Hafnium impurity atoms dissolved in MoN (Pnma, no. 62) (Δμi ≤ 0 and vacancy E_f ≥ 0 as the only bounds on the rich limits, no limits from other compounds) was studied in optB86b-vdW on r2SCAN geometries (remark: the same calculation in r2SCAN missed its lab check; the perfect host can distort, which makes this less sure; this route is in doubt), where its equilibrium activation energy of diffusion by Mo vacancies, from its most stable site (Mo-rich) equals 3.86 eV and its equilibrium activation energy of diffusion by Mo vacancies, from its most stable site (N-rich) equals 2.78 eV.
The band of the Si-O stretch of O bonded to Hf and Si (mixed with the Si-O stretch of OH bonded to Si; one mode per cell) at the reacting site after the step O-Hf(OMe)3* → O-HfH(OMe)2* + H2C=O (earlier: Hf(OMe)4 monomer binds at O-H and loses OMe as MeOH) on alpha-cristobalite SiO2 (101) surface carrying 4.9 × 10¹⁴ single silanols/cm² (supercell cross-section 1.6 nm²) was studied in PBEsol (remark: such values missed their lab check in r2SCAN+rVV10; another conformer than in r2SCAN+rVV10; the product may have lower forms), where its harmonic wavenumber equals 997 cm-1.
Within PBEsol, wurtzite Al0.67Sc0.33N with 8.33% Ca and 8.33% Ti on the cation sublattice (cell and ions relaxed to zero stress, single Al24Sc16Ti4Ca4N48 SQS cell) (remark: the same calculation in r2SCAN+rVV10 missed its lab check; functionals disagree widely) is found to have an electromechanical coupling kt² of 36.0 %.
the initial complex formed between InF3 and CH3CH2OH in the gas phase before protolytic cleavage to In(CH3CH2O)F2 and HF (singlet spin state) was studied in ωB97X-D3(BJ), where its entropy at 298 K and 1 bar relative to the separated reactants equals -141.9 J/(mol K) and its total Hirshfeld charge on the first reactant's atoms equals -0.30 e.
Within DD-PBE0 on HSE06 geometries, the Si_La–Y_La pair in hexagonal La2O3 (P-3m1, no. 164) (charge 0, spin 1/2, about Cs symmetry, nucleus: La with 7 O at 2.35 to 2.76 Å, 3.98 Å from the atom with the most spin, mean of 2 alike) (remark: this charge is never the stable one) is found to have a net spin on the atom (in its Voronoi cell) of 0.006 electrons.
Within PBEsol on r2SCAN+rVV10 geometries, a free-standing (111) film of 6 cation layers cut from monoclinic (P21/c) HfO2 (bare, doped with 2 La for Hf and 1 O vacancy per 49 Å² cell, dopants in the middle layers) (remark: not checked against measurements) is found to have a solution energy (taking up hexagonal La2O3 and giving off monoclinic HfO2) of 0.848 eV per La and a magnitude of the change on doping in the vacuum-level step of 0.12 eV.
Within DD-PBE0 on r2SCAN+rVV10 geometries, Nd/Al co-doped SrTiO3 perovskite (3 Nd replacing Sr and 3 Al replacing Ti per 8 f.u.) (single stress-free SQS cell, P1) (remark: not checked against measurements; 4f levels left out) is found to have a calculated band gap of 3.6 eV.
Within HSE06 ΔSCF on r2SCAN geometries, the Be_Ga–Te_As pair in cubic GaAs (charge 0, atom: Be with 3 As at 2.26 Å and 1 Te at 2.51 Å, part of the defect) (remark: such values missed their lab check, which had only other elements; one k-point can split like atoms by about 0.3 eV) is found to have a core-level Be 1s binding-energy shift (relative to Be on Ga's site at charge -1) of 0.46 eV.
Within rev-vdW-DF2, the reaction CH3CH2I* → CH2CH2I* + H* on Ru(0001) precovered with 2.9 tmm per nm² (1.02 nm² cell, tmm: trimethylenemethane) (remark: this method missed its lab check on clean surfaces' barriers; further bonds break past the saddle) is found to have an activation barrier from the adsorbed reactant of 0.87 eV and an energy of the transition state relative to the gas-phase reactant of 0.51 eV.
Within harmonic transition-state theory on r2SCAN+rVV10//rev-vdW-DF2, the bond scission of adsorbed OCFO that gives CO2* and F* on copper (111) (remark: the same calculation in rev-vdW-DF2 missed its lab check on barriers) is found to have a log10 of the forward rate constant in s⁻¹ (200 °C) of 7.6, a log10 of the forward rate constant in s⁻¹ (300 °C) of 8.7, a log10 of the forward rate constant in s⁻¹ (400 °C) of 9.5 and a log10 of the backward rate constant in s⁻¹ (300 °C, per site at unit coverages) of 5.3.
Ti on Al's site next to interstitial H in wurtzite AlN (P63mc) (charge -1, spin 1/2, about Cs symmetry, nucleus: Al with 4 N at 1.85 to 1.91 Å, 3.22 Å from the atom with the most spin) was studied in r2SCAN on HSE06 geometries, where its quadrupole coupling eQVzz/h of ²⁷Al equals -4.10 MHz and its net spin on the atom (in its Voronoi cell) equals 0.006 electrons.
Within HSE06, F on O's site next to Hf on Y's site in cubic Y2O3 (Ia-3) (in its lowest form at each charge) (remark: the pair may not be bound; its two charges lie on unlike sites or axes; not checked against measurements) is found to have a transition level above valence band (+2/0) of 4.66 eV, a pressure coefficient of the transition level's height above the valence band (+2/0) of 8 meV/GPa and a pressure coefficient of the transition level's depth below the conduction band (+2/0) of 21 meV/GPa.